| Formula | Case | Method | Remark | A_iso(¹⁷⁷Hf) [MHz] | ¹⁷⁷Hf anisotropic hyperfine parameter b (A∥ = a + 2b) [MHz] |
|---|---|---|---|---|---|
| m-hafnium oxide | Sn_Hf-Ba_Hf, charge -1, spin 1/2, about C1 symmetry, nucleus: Hf with 7 O at 1.98 to 2.34 Å, 2.23 Å from the atom with the most spin | HSE06 hybrid DFT | the isotropic part lacks core polarization | -20.5 | -0.65 |